DFT results

rev-vdW-DF2 gives the band of the Si-O stretch of O bonded to Si and Y (the higher in wavenumber of 2 such; one mode per cell) at the reacting site after the step Y-O-H* + HfCl4 → Y-O-HfCl3* + HCl (earlier: YCp3 binds at O-H and loses Cp as CpH, then H2O replaces the grafted group's Cp with OH, releasing CpH (twice)) on α-cristobalite SiO$_2$(101) with a single-silanol density of 4.9 nm⁻² (1.6 nm² per periodic cell) (remark: one OH had gained or lost an atom beforehand, which the equation doesn't show; the product may have lower forms) an average interatomic distance in the bonds that stretch of 1.595 Å. rev-vdW-DF2 predicts that the band of the antisymmetric C-H stretch of CH3 bonded to N (the 3rd highest in wavenumber of 3 such; 3 modes per cell) at the reacting site after the step Hf(NMe2)4 → Hf(NMe2)3* + NMe2* on bare Ir(111) surface (1.0 nm² per periodic cell) (remark: the product may have lower forms) has an average interatomic distance in the bonds that stretch of 1.112 Å. r²SCAN+rVV10 predicts that the band of the C-C stretch of CH3 bonded to C (mixed with the rock of CH3 bonded to C; the 2nd highest in wavenumber of 3 such; one mode per cell) at the reacting site before the step O-H* + O-SiH2(NHtBu)* → (O)2SiH2* + tBuNH2 (earlier: SiH2(NHtBu)2 binds at O-H and loses NHtBu as tBuNH2) on amorphous InGaZnO$_4$ surface model (OH coverage = 6.9 nm⁻²) (1.2 nm² per periodic cell) (remark: one small patch, and a learned potential made the glass) has an average interatomic distance in the bonds that stretch of 1.532 Å, a Cartesian force constant of the bonded pair projected onto the bond axis of 16.3 eV/Å² and a proportion of the band due to the named motion of 46 %. r²SCAN+rVV10 gives the band of the C-C stretch of CH3 bonded to C (mixed with the rock of CH3 bonded to C; skeletal bend at C bonded to three C and N; the highest in wavenumber of 3 such; 4 modes per cell) at the reacting site after the step Si-H* + Mo(NtBu)2(NMe2)2 → Si-Mo(NtBu)2(NMe2)* + HNMe2 on Si(100)-(2×1), with one H on each dimer atom (1.2 nm² cell) (remark: the product may have lower forms) an average interatomic distance in the bonds that stretch of 1.532 Å, a Cartesian force constant of the bonded pair projected onto the bond axis of 16.0 eV/Å² and a proportion of the band due to the named motion of 52 %. rev-vdW-DF2 predicts that the band of the antisymmetric Si-C stretch of CH3 bonded to Si (mixed with the rock of CH3 bonded to Si; 2 modes per cell) at the reacting site after the step N-H* + SiMe3Cl → N-SiMe3* + HCl on (0001)-oriented β-Si$_3$N$_4$ with 6.0 NH$_2$ and 6.0 NH surface species per nm² (1.5 nm² per periodic cell) (remark: the product may have lower forms) has an average interatomic distance in the bonds that stretch of 1.884 Å. rev-vdW-DF2 predicts that the band of the C-H stretch of CH3 bonded to Mo and Si (the higher in wavenumber of 2 such; 2 modes per cell) at the reacting site after the step SiMe3(NMe2) → SiMe3* + NMe2* on bare Mo(110) (1.1 nm² cell) (remark: the product may have lower forms) has an average interatomic distance in the bonds that stretch of 1.103 Å. r²SCAN+rVV10 predicts that the band of the symmetric N-H stretch of NH2 bonded to two Hf (3 modes per cell) at the reacting site before the step N-H* + HfCl4 → N-HfCl3* + HCl on m-HfO$_2$(001), aminated, with bridging NH$_2$ and bridging OH densities of 3.8 and 3.8 per nm² respectively (1.1 nm² per periodic cell) has an average interatomic distance in the bonds that stretch of 1.014 Å and a Cartesian force constant of the bonded pair projected onto the bond axis of 40.9 eV/Å².